compound  symmetry  case  method  remark  result
MgGe2  P42/mnm  -  r2SCAN+rVV10  -  average volume per atom 25.1 Å3/atom
Ca4HgPb2  R-3m  -  r²SCAN  -  elastic stiffness coefficient c44 24.78 GPa; isotropic Poisson ratio (VRH) 0.212; longitudinal sound velocity vl (polycrystalline) 3.422 km s⁻¹; transverse sound velocity vt of the polycrystalline aggregate 2.068 km s⁻¹; θD^el 214.2 K
MnFe4Co4Ni  P4mm  cell parameters taken from MnFe4Pt4Ni  MS1  -  total magnetic moment per atom 2.38 Bohr magnetons per atom
C8H12N4  P-1  at p = 2 GPa  HSE06+D3(BJ)  without LO-TO splitting  highest optical phonon frequency at Γ 3213 cm-1